Computed values

Q: What does r2SCAN on HSE06 geometries give for Ca on Al's site next to a vacancy of N in wurtzite AlN (space group P63mc) (charge -1, spin 1/2, about C1 symmetry, nucleus: Al with 3 N at 1.88 to 1.94 Å, 3.17 Å from the atom with the most spin) (remark: the isotropic part lacks core polarization)?
A: The ²⁷Al isotropic hyperfine coupling constant is 111 MHz and the ²⁷Al dipolar hyperfine coupling b (A∥ = a_iso + 2b) is 11.6 MHz.